DFT results

HfZrO4 (space group Pc), N on O's site next to Si on Hf's site, polar orthorhombic phase, Hf and Zr in alternate (001) planes, charge 0, spin 1/2, on the O site with 2 Hf and 1 Zr at a mean 2.11 Å, about C1 symmetry, nucleus: Zr with 6 O at 2.11 to 2.31 Å and 1 N at 2.32 Å, 2.32 Å from the atom with the most spin | HSE06 (remark: this charge is never the stable one; the isotropic part is numerically unsure by about 3 MHz; the isotropic part lacks core polarization) | isotropic ⁹¹Zr hyperfine coupling a 14.0 MHz
m-ZrO2, Sr atom occupying a Zr lattice site adjacent to a N atom occupying an O lattice site, charge +2, spin 1/2, on the O site with 3 Zr at a mean 2.09 Å, about C1 symmetry, nucleus: Zr with 7 O at 2.01 to 2.35 Å, 3.15 Å from the atom with the most spin | r2SCAN on HSE06 geometries (remark: the isotropic part is numerically unsure by about 3 MHz; the isotropic part lacks core polarization; in a test radical the isotropic part was over 25% off the all-electron value) | isotropic ⁹¹Zr hyperfine coupling a -14.0 MHz